First-principles data

Σ3 (112)[1-10] symmetric tilt grain boundary in rock-salt HfN; r2SCAN (remark: not checked against measurements); W_sep (to plain, relaxed crystal faces) 3.18 J m⁻²; work of separation of the perfect crystal along the grain boundary planes 4.91 J m⁻²
near-interface N dangling bond back-bonded to two Si for Si2N2O on Si(001), 0.9 Å into the amorphous Si2N2O from interface 1, total charge 0, reaction: N• + H2 → N-H + H; RPBE (remark: one path at one site in one model; the released atom ends up bonded, not free; an end point may not be fully relaxed; more than one step, with one saddle converged; the path dips below its start; not checked against measurements); forward barrier height 1.11 eV
vacancy-compensated Y-doped Hf0.5Zr0.5O2 in the antipolar Pbca structure, 6.25% Y on cation sites, 1.56% V_O on O sites, film constrained in plane to the (111) net of the polar phase, biaxially strained by -2%, own lowest-energy orientation, alloy modeled by one Hf15Zr15Y2O63 SQS; r2SCAN+rVV10 (remark: not checked against measurements); pseudocubic lattice parameter, shortest axis 4.994 angstrom; intermediate axis length of the pseudocubic unit cell 5.059 angstrom; longest pseudocubic lattice parameter 5.214 angstrom
H-covered Si(001)-2×1, reaction GeH2(g) + H* → GeH3* (insertion in a surface bond) at a surface Si atom, 2.36 nm² cell; rev-vdW-DF2//r2SCAN+rVV10 (remark: not checked against measurements); binding energy before reaction (negative if bound) -0.95 eV; E_rxn (product vs. separated reactants) -2.00 eV
a shorted capacitor of tetragonal (P4mm) PbTiO3 (001) between Pt(001) electrodes, 17 cation planes thick, ending in PbO, fcc Pt strained to fit the film, abrupt single-domain model, with Sr in place of all the outermost cations at its top interface, polarized toward the top interface; RPBE on r2SCAN+rVV10 geometries (remark: the same calculation in HSE06 missed its lab check; carriers spilled into the film in r2SCAN+rVV10, so barriers and fields reflect a pinned band edge, not the interface); electron barrier height for polarization directed away from the interface 0.99 eV; electron Schottky barrier height with polarization pointing toward the interface -0.30 eV; hole Schottky barrier height with polarization pointing away from the interface 0.73 eV; Φ_p (P pointing toward the interface) 2.02 eV
regular Al-Sn bond near the interface of amorphous Al2O3 on SnO(001), 0.7 Å into the SnO from interface 1, total charge 0, reaction: Al-Sn + H2 → Al-H + H-Sn; r2SCAN+rVV10 (remark: one path at one site in one model; not checked against measurements); reverse activation energy 0.21 eV
bare W(110), reaction MoCl5 → MoCl4* + Cl* at a full inhibitor layer of benzaldehyde (bound by benzaldehyde → C7H5O* + ½ H2; 2.0 per nm²), less one molecule per cell,, 1.48 nm² cell; optB88-vdW//r2SCAN+rVV10 (remark: not checked against measurements); ΔE‡ relative to the separated reactants -5.73 eV; barrier height measured from the adsorbed state 0.35 eV; inhibitor-induced shift in transition-state energy (inhibited minus uninhibited surface, each at its best site) 0.27 eV; energy change of reaction from isolated reactants to adsorbed products -6.10 eV
platinum dialuminide (PtAl2) in Fm-3m, cubic, (110)-oriented surface, CaF2-type, 16.7 Å slab with each surface terminated by Pt and Al, cut across a 2.09 Å interplanar gap, relaxed in a 1×1 surface unit cell; r2SCAN; WF 4.60 eV